LiAgF$_{2}$ in Pmn2$_{1}$, #31 | WC | computed smallest direct gap: 1.609 eV
hafnium(IV) oxide, slab model of the (100) surface, ~12 Å thick, outermost O replaced by S | WC | computed smallest direct gap: 1.450 eV
InScTe$_{3}$ in Cm, #8 | r²SCAN | computed smallest direct gap: 1.448 eV
Sn$_{2}$Pt$_{2}$S$_{7}$Se in Cm, #8, free-standing 2D crystal, number of layers: 2 | optB88-vdW | computed smallest direct gap: 1.503 eV